Task: estimate the HSE06 on r2SCAN geometries result for a Zn atom (neighbours O at 1.84, 1.89 and 1.98 Å; nearest metal In at 3.09 Å; 2.76 Å from the defect) at an O vacancy (charge +2; the missing O was bonded to 2 In and 1 Zn; nearest metals In at 2.3 Å, Zn at 2.6 Å, Zn at 2.8 Å, In at 2.9 Å and Zn at 3.2 Å) in amorphous indium gallium zinc oxide with an atomic ratio of In:Ga:Zn = 2:1:2 (remark: such values missed their lab check; a learned potential made the glass).
Answer: nuclear quadrupole coupling constant C_Q of ⁶⁷Zn 49.1 MHz and electric field gradient asymmetry parameter 0.71

Q: What does B2GP-PLYP-D3(BJ)//ωB97X-D3(BJ) give for the gas-phase dissociation SeMe(OtBu) → Se(OtBu) + CH3 (remark: not checked against measurements)?
A: The BDE(0 K) is 2.42 eV.

Task: estimate the LAK on r2SCAN geometries result for an O atom (bonded to 2 Ga and 1 Zn; 3.31 Å from the defect) at an O vacancy holding one H (charge +1; as H on metal; the missing O was bonded to 2 Ga and 2 Zn; nearest metals Ga at 1.8 Å, Ga at 2.1 Å, Zn at 2.4 Å, Zn at 2.4 Å and Zn at 3.5 Å) in amorphous Ga-Zn mixed oxide with a molar Ga-to-Zn ratio of 1:1 (remark: such values missed their lab check; a learned potential made the glass).
Answer: C_Q (e²qQ/h) of ¹⁷O 5.03 MHz

Q: What does DD-PBE0 on HSE06 geometries give for Ir incorporated on the Zr sublattice (Ir_Zr) in m-zirconium dioxide (charge +3, spin 2, about C1 symmetry, nucleus: O with 1 Ir at 1.92 Å and 2 Zr at 2.15 to 2.16 Å, 1.92 Å from the atom with the most spin)?
A: The ¹⁷O hyperfine coupling (A_xx + A_yy + A_zz)/3 is -2.92 MHz, the axial component of the ¹⁷O hyperfine tensor, (A∥ − A_iso)/2 is -4.93 MHz, the electric quadrupole interaction constant eQV_zz/h of O-17 is -4.96 MHz and the N↑ − N↓ in the atom's Voronoi cell is 0.148 electrons.

Task: estimate the PBEsol result for Ta self-diffusion along the Σ5 (210)[001] symmetric tilt grain boundary in bcc Ta (remark: the same calculation in r2SCAN missed its lab check).
Answer: VFE of Ta 0.92 eV and formation energy of the Ta self-interstitial atom (SIA) 1.01 eV

Q: What does HISS give for O_i in the interfacial region of Al2O3 on Ge(001) (0.5 Å into the Ge from interface 2, the lower (001) face of Ge against Al2O3, bonded to 3 Ge at charge 0, bonded to 1 Al + 2 Ge at charge -2) (remark: one site in one model; shallow levels aren't counted)?
A: The stable charge q for E_V ≤ E_F ≤ E_C of Ge is 0.00 e.

Task: estimate the PBEsol on r2SCAN geometries result for substitutional Nb solute on the Re site at the (0001) deformation fault (I2) in hexagonal rhenium (P63/mmc, no. 194) (remark: not checked against measurements).
Answer: segregation energy at the site closest to the fault plane (negative = bound) -0.423 eV

Q: What does HSE06 at r2SCAN's lattice give for Fe on Ga's site next to interstitial Be in wurtzite GaN (P63mc) (charge +2, Cs symmetry)?
A: The interatomic distance d_Be–N from the defect Be, averaged over 3 adjacent N atoms is 1.672 angstrom.

Q: What does r2SCAN+rVV10 give for a Si atom (in SiH2; bonded to 2 H, and to 2 O of the surface) of the adsorbed product of the step SiH3* → SiH2* + H* (earlier: SiH3(NiPr2) dissociates at its bond to NiPr2) on ZnO(10-10) (wurtzite, clean surface) (surface coverage 0.75 nm⁻²) (remark: the product may have lower forms)?
A: The shortest Si–H bond length is 1.48 angstrom, the longest Si–H bond length is 1.56 angstrom, the min. Si-O bond length (to surface) is 1.59 angstrom, the longest Si–O bond length to the surface is 1.67 angstrom and the height h above the top non-H atom of the adsorbate-free slab is 1.6 angstrom.

Q: What does rev-vdW-DF2 give for CH3 adsorbate on the Si-terminated (011) surface of IrSi (axis setting b < a < c) precovered with 12.7 Si atoms per nm² (cell cross-section 1.57 nm^2) (remark: this method missed its lab check on clean surfaces)?
A: The energy of adsorption (negative = exothermic) is -2.80 eV and the ΔΔE_ads vs. clean surface (positive = weaker binding) is -0.09 eV.

Q: What does PBEsol + defect scattering theory give for the O-vacancy pair (O_i–v_Ta) in tetragonal ditantalum silicide (I4/mcm, no. 140) (remark: not checked against measurements; spin-orbit coupling would change it)?
A: The isotropic average of the dilute-limit defect resistivity per at.% is 73.0 μΩ cm per at.%.

Q: What does r2SCAN give for a Zn atom (bonded to 4 O; 3.31 Å from the defect) at an O vacancy holding one H (charge -1; as H on metal; the missing O was bonded to 1 In and 3 Zn; nearest metals Zn at 1.9 Å, Zn at 2.0 Å, Zn at 2.1 Å, In at 2.6 Å and Zn at 3.1 Å) in amorphous In-Zn oxide (In:Zn = 1:5) (remark: not checked against measurements; a learned potential made the glass; metals trap two of the electrons, and in HSE06 such forms are almost never as stable as charge +1; without the cell's charged background, about 0.2 eV higher per unit of positive charge; with the core hole its sign may differ)?
A: The initial-state Zn 1s core-level binding energy shift relative to the Zn average in the defect-free film is -0.10 eV and the initial-state zinc 1s core-electron binding energy minus that of the same atom without the defect is 0.06 eV.

Task: estimate the r2SCAN result for the Mg-H pair (Mg_C–H_i) in cubic diamond (carbon) (charge 0, Cs symmetry, atom: the defect's Mg, with 1 H and 10 C as neighbours) (remark: may depend on the cell's size and k-points).
Answer: largest wavenumber from the one-atom partial Hessian (rest of the lattice frozen) 694 cm-1, ν̃_E (intermediate-stiffness axis, all other atoms fixed) 691 cm-1 and lowest principal Einstein frequency of the atom with the rest of the lattice held fixed 405 cm-1

Q: What does RPBE on rescaled r2SCAN geometries give for Br interstitial migration in hexagonal pentatitanium trisilicide (P63/mcm, no. 193) (remark: not checked against measurements)?
A: The activation barrier for 3D migration neglecting zero-point vibrational energy is 6.15 eV and the migration energy E_m for three-dimensional diffusion including r2SCAN ZPE is 6.14 eV.

Q: What does PBEsol on HSE06 geometries give for the C-Mg pair (C_N–Mg_Al) in wurtzite aluminum nitride (charge +1, spin 1/2, about C1 symmetry, nucleus: Al with 3 N at 1.86 to 1.88 Å and 1 C at 1.93 Å, 1.93 Å from the atom with the most spin) (remark: this charge is never the stable one; the isotropic part lacks core polarization)?
A: The a_iso(²⁷Al) is -20.4 MHz and the b(²⁷Al) = (A_∥ − A_iso)/2 is -0.45 MHz.

Q: What does r2SCAN give for Zn diffusion in bulk hcp Ru (remark: this method missed its lab check)?
A: The migration energy of the Zn–vacancy pair on Ru sites is 2.16 eV.